When Ti₃B₂N₂ (R3̄m, rhombohedral) is calculated with PBE, the density is 5.01 g/cm³, the energy above competing phases is 31 meV/atom, the cohesive energy is 6.96 eV/atom and the states at Fermi level is 0.25 per eV per atom. When Hg₃Ta₂Se₄ (R3̄m, rhombohedral) is calculated with r²SCAN+D4, the calculated least direct gap is 0.14 eV. We ran r²SCAN+rVV10 on Ca₂NbN₃ (Cmc2₁, orthorhombic) and found that its formation energy is -1.42 eV per atom. When TbMn₂Si₂ (I4/mmm, tetragonal) is calculated with PBEsol, the density is 7.10 g/cm³ and the states at Fermi level is 0.51 per eV per atom.